Computed values

At the HSE06 level, N replacing O near the interface of an amorphous HfO2 layer on amorphous InGaZn4O7 (4.0 Å from interface 2 in a-InGaZn4O7, coordinated by 1 Ga and 2 Zn) (remark: one site in one model; a metastable level; the glass itself may hold the carrier; includes a wider rearrangement of the stack; not converged with the cell's size; this method missed its lab check) shows a (+4/+3) charge transition level above the VBM of amorphous InGaZn4O7 of 1.97 eV, a separation between the amorphous InGaZn4O7 conduction-band edge and the +4/+3 trap level, EC − Et of 0.51 eV, a (+4/+3) charge transition level above the VBM of amorphous HfO2 of 1.99 eV and a separation between the amorphous HfO2 conduction-band edge and the +4/+3 trap level, EC − Et of 3.56 eV.